Simulation summary

When a free-standing 1.22 nm thick (100) film of Pt-Al compound PtAl (P2_13) (10 atomic layers thick, Al/Pt termination on both sides, each cut 0.92 Å above the adjacent Al/Pt layer, ordered N adsorption on the top side at a coverage of 4.2 atoms/nm²) is calculated with RPBE on rescaled r2SCAN geometries (remark: not checked against measurements), the surface binding energy per adsorbed N atom with respect to ½ N2 (negative if favourable, not ZPE-corrected) is 1.00 eV. We ran PBEsol on rescaled r2SCAN geometries on a free-standing 3.02 nm thick (0001) film of molybdenum phosphide MoP (P-6m2) (thickness 19 atomic layers, two Mo-terminated surfaces, plus an ordered top-side N adlayer, areal density 5.5 at./nm²) (remark: not checked against measurements) and found that its surface binding energy per adsorbed N atom with respect to ½ N2 (negative if favourable, not ZPE-corrected) is -2.08 eV.